Calculated properties

single Ca atom on freestanding 1H-WS₂ monolayer with one S vacancy in the top S layer
functional: rev-vdW-DF2 on r2SCAN+rVV10 geometries
remark: not checked against measurements; assumes that the spin changes freely
Eb(top→bottom) through the sheet, referenced to the landing site: 8.40 eV
crossing barrier from the lower face to the upper face, with the landed adatom as initial state: 7.13 eV

amorphous InGaZnO4 with 6.9 OH per nm², Sn atom (in C8H25N4Sn; bonded to 4 N, and to O of the surface) of reacted Sn(NMe2)4 (turned into C8H25N4Sn (with H from the slab, on Ga and O)), coverage 0.86 per nm²
functional: HSE06 ΔSCF on r2SCAN+rVV10 geometries
remark: its lab check passed, but had no case like this; one small patch, and a learned potential made the glass; the surface is metastable, as it has a lower form; its calibration, in a metal, may not carry over; other products may be lower
BE(Sn 3d5/2) relative to E_vac of the surface prior to adsorption (single-line experimental calibration): 492.13 eV

the aqueous cleavage of the Si-N bond of Si(NH2)2F-NHSiH3 (a cluster model of silicon nitride) by H3PO4, 3 further explicit waters, etchant at 1 mol/L, associative path
functional: r2SCAN-D4/SMD//B3LYP-D4
remark: this method missed its lab check
G(INT3, adduct) − G(separated reactants) at 25 °C: -58.1 kJ mol⁻¹
fourth transition-state free energy with respect to infinitely separated reactants (3 hydrogen transfers, 25 °C): -63.8 kJ mol⁻¹
ΔG_IM4 relative to the sum of the isolated reactants (adduct, T = 25 °C): -99.2 kJ mol⁻¹
free energy of TS5 (Si-N bond breaking) at 25 °C with respect to the separated reactants: -75.8 kJ mol⁻¹
G(product complex) − G(separated reactants) at 25 °C: -101.5 kJ mol⁻¹

SiCH₃* + H* → CH₄* + Si* step on the Si-terminated (101̄2) facet of NbSi₂
functional: harmonic transition-state theory on r2SCAN+rVV10//rev-vdW-DF2
remark: the same calculation in rev-vdW-DF2 missed its lab check on barriers
log10 of the forward rate constant in s⁻¹ at 200 °C, per site at unit coverages: -12.2
log10 of the forward rate constant in s⁻¹ at 300 °C, per site at unit coverages: -7.7
log10 of the forward rate constant in s⁻¹ at 400 °C, per site at unit coverages: -4.6
log10 of the site-normalized backward rate constant in s⁻¹ at unit coverages, 300 °C: -2.5

c-indium oxide, V(O)-C(O), charge 0, C1 symmetry, local vibrational mode: the only one found about its light atoms
functional: r²SCAN
remark: the defect has a further local mode, which wasn't calculated
fractional contribution of the defect's carbon atom to the kinetic energy of the mode: 0.92
fractional contribution to the kinetic energy of the mode from one indium atom located 2.11 Å from the defect carbon: 0.02
angular deviation from ⟨100⟩ of the motion of the carbon atom in the defect: 22 degrees

InAl₇N₈ in Cm, Sb(In) center, alloy with an ordered atomic arrangement
functional: r2SCAN with HSE06 band edges
ZPL position for hole capture by a center of charge +1: 3.12 eV
Franck–Condon shift for hole capture at charge +1: 1.11 eV
average phonon energy for hole capture in charge state +1: 71 meV
lower limit on the Huang–Rhys factor for hole capture by a center of charge +1: 15.5
classical NMP hole-capture barrier (initial charge state +1): 0.91 eV
PL FWHM (300 K, hole capture, initial charge +1): 0.70 eV

bare Cu(111), ordered monolayer of the thiol C2H6S (R-SH → RS* + ½ H2, R = ethyl), 3.64 molecules per nm², 1 per cell
functional: rev-vdW-DF2
remark: this kind of calculation missed its lab check; without the metal adatoms that real thiolates bind; such changes were mostly too negative
Φ_coated − Φ_uncoated: -1.10 eV

pyridine adsorbed on α-cristobalite SiO2(101) with 2.4 OSiMe3 and 2.4 OH per nm², non-dissociative adsorption, θ = 0.61 nm⁻²
functional: ωB97M-V//r2SCAN+rVV10
remark: not checked against measurements; one of several forms of this termination
energy of adsorption, negative when adsorption is favorable: -0.80 eV

OH-terminated amorphous Al₂O₃ (7.2 OH nm⁻²), MoO2Cl2 adsorbed on a full inhibitor layer of butylphosphonic acid (bound by BuPO3H2 + OH* → PC4H10O3* + H2O; 5.4 per nm²), less one molecule per cell,, 1.11 nm² surface unit cell
functional: optB88-vdW//r2SCAN+rVV10
remark: not checked against measurements; includes a rearrangement of the surface; one patch of a glass that a learned potential made; the reference layer relaxed to a lower form; the slab has a lower form
adsorption energy of the intact molecule, negative when bound: -1.22 eV

amorphous Ga2O3, O atom (bonded to 3 Ga at 1.86 to 1.97 Å), defect-free, quenched sample 3
functional: r2SCAN with semicore states
remark: such values missed their lab check; a learned potential made the glass
nuclear quadrupole coupling constant C_Q of ¹⁷O: 5.95 MHz

tantalum-doped, titanium-deficient rutile TiO₂ (4 Ta_Ti and 1 Ti vacancy per 12-formula-unit supercell), stress-free Pm cell, most stable ordering found, in the frame of the ideal rutile cell with a ≤ b
functional: PBEsol on r2SCAN+rVV10 geometries
remark: not checked against measurements; the rutile cell can't hold a distortion that may lower it
average BEC of O along a: -3.01 e
average O Born charge Z* parallel to b: -3.02 e
average Born effective charge of O along the c axis: -3.21 e

bare Si(001)-2×1, band of the scissor of SiH2 bonded to C and Si (one mode per cell) at the reacting site after the step SiH3CH3(g) → SiH2CH3* + H* (at the two atoms of one dimer (bare Si and bare Si)), 2.4 nm² supercell
functional: rev-vdW-DF2
remark: not checked against measurements; the product may have lower forms
infrared intensity I⊥ (per cell, field perpendicular to the surface plane): 0.2 km/mol

SiO₂/Si(110), Si atom (bonded to 3 Si at 2.35 to 2.42 Å; 2.1 Å from the defect's centre; 4.9 Å into the Si from the interface) at a Si vacancy (charge -2; 4.8 Å into the Si from the interface) in a stack
functional: HSE06 ΔSCF
remark: atoms' shifts narrowly missed their lab check; one small model of the interface; the frozen core made Si's shifts 12% too large in test molecules
Si 2p CLS vs. the average BE inside defect-free Si: -1.03 eV

ionizing collision of an electron with a free MoBr(CO)₂ molecule producing Mo(CO)₂ + Br⁺ + 2e
functional: ωB97M-V//ωB97X-D3(BJ)
remark: not checked against measurements; a ground state's spin is unsure
thermochemical reaction threshold ΔE(0 K): 15.51 eV

the gas-phase reaction Ta(OtBu)5 + NH3 → Ta(NH2)(OtBu)4 + tBuOH
functional: ωB97M-V//PBE0-D3(BJ)
remark: not checked against measurements; the saddle lies below the separated products; the barrier from the reactants' complex may be much higher
ΔH‡ (298 K), one step, relative to separated reactants: 13.9 kJ mol⁻¹
single-step Gibbs energy of the transition state relative to separated reactants at 298 K and 1 bar: 65 kJ mol⁻¹
single-step Gibbs energy of the transition state relative to separated reactants at 500 K and 1 bar: 99 kJ mol⁻¹
single-step Gibbs energy of the transition state relative to separated reactants at 700 K and 1 bar: 133 kJ mol⁻¹

stack of α-In2Se3-type In2S3 (fourfold side down), α-In2Se3-type In2S3 (fourfold side up) and α-In2Se3-type In2S3 (fourfold side up) (bottom to top) in AbBcA BaCcB CbAaC stacking, stacking sequence read from the bottom up, capital letters denote anions
functional: HSE06 on r2SCAN+rVV10 geometries
remark: not checked against measurements
VBM relative to the vacuum level above (at 0.39 of the way from Γ to K): -4.289 eV
proportion of the valence-band-edge state localised in layer 1 from the bottom: 50 %
proportion of the valence-band-edge state localised in layer 2 from the bottom: 50 %
proportion of the valence-band-edge state localised in layer 3 from the bottom: 0.00 %
CBM energy at the Γ point referenced to the top-surface vacuum level: -3.954 eV
fraction of the CBM probability density in layer 1 from the bottom: 0.00 %

adlayer of atomic Si on Si/Ti-terminated C54-TiSi2(131) (axes a < b < c), 1.11 nm² surface supercell
functional: rev-vdW-DF2
remark: not checked against measurements
adlayer formation energy per adsorbate at 17.2/nm², with gaseous SiH₄ and H₂ as reference states: -0.20 eV

isolated neutral Al–Au diatomic system, in the lowest electronic state located
functional: scalar-relativistic r2SCAN
energy gap between the two lowest electronic configurations found at 0.9 Å: 0.36 eV
energy gap between the two lowest electronic configurations found at 1 Å: 0.11 eV
energy gap between the two lowest electronic configurations found at 1.1 Å: 0.67 eV
energy gap between the two lowest electronic configurations found at 1.2 Å: 0.02 eV
energy gap between the two lowest electronic configurations found at 1.3 Å: 0.39 eV
energy gap between the two lowest electronic configurations found at 1.4 Å: 0.68 eV

Si₀.₅Ge₀.₅(100)-(2×1):H surface (one H on each dimer atom) with 13.1 O per nm² then adsorbed, removal of one surface atom as GeO(g), surface unit cell of 1.23 nm²
functional: rev-vdW-DF2//r2SCAN+rVV10
remark: not checked against measurements; a rebuilt layer, which a real surface needn't reach; an upper bound; one random arrangement of the alloy
removal energy at the easiest site found, with any ligands taken from the surface: 3.41 eV

gas-phase dissociative ionization e⁻ + RuEt → Ru + C2H5⁺ + 2 e⁻
functional: r2SCAN-D4//ωB97X-D3(BJ)
remark: not checked against measurements; a species has a lower, rearranged form; an atom's spin-orbit lowering may be too small
thermochemical reaction threshold ΔE(0 K): 10.38 eV

amorphous Si₂₈B₂₄N₅₄C₈H₁₀ cell representing SiBCN with 8 at.% H, reaction Si-C + H2 → Si-H + H-C of one molecule with one Si-C bond, for one representative 1.9 Å Si–C bond, attacked Si coordinated by 2 N and 2 C, leaving C by 2 B and 2 Si, at 95°, 115° and 130° to the breaking bond
functional: r2SCAN+rVV10
remark: this method missed its lab check on reaction energies; the glass is a bond-switching model; this glass's gap and easiest reactions may be those of defects
ΔE_rxn (vs. free molecule + empty glass, negative = favourable): 1.41 eV

Ag in Fm-3m, Nb on Ag's site
functional: RPBE
remark: the same calculation in PBEsol missed its lab check
diagonal component of the isotropic elastic dipole tensor, P11 = P22 = P33 (positive for lattice expansion): 0.2 eV

the reaction RuH(PF3)* → RuH* + PF3* on Ru(0001)
functional: optB88-vdW//rev-vdW-DF2
remark: this method puts whole depositions too far uphill; a bond is so stretched that an adsorbate may be little more than its pieces; a ligand is bound by another atom than usual
surface reaction energy ΔE, each adsorbate in its own cell: 0.02 eV

CH₃NC(a) → CH₃N(a) + C(a) on the molybdenum (321) surface
functional: harmonic transition-state theory on rev-vdW-DF2
remark: this method missed its lab check on barriers
log10(kf/s⁻¹) at 200 °C: 4.9
log10(kf/s⁻¹) at 300 °C: 6.3
log10(kf/s⁻¹) at 400 °C: 7.3
log10 of the site-normalized backward rate constant in s⁻¹ at unit coverages, 300 °C: 0.3